Computed values

Al1 Ge1 Zr2 [#11] was studied in r²SCAN, where its volume equals 19.2 Å³/atom.
C2 F6 O6 S2 Zn1 [#148] was studied in HSE06+D3, where its volume equals 13.1 Å³/atom.
Within r²SCAN, K6 Pb2 Pd1 [#166] is found to have a volume of 40.6 Å³/atom.
In31 Pt1 Sb32 [#215] was studied in r2SCAN+rVV10, where its volume equals 34.4 Å³/atom.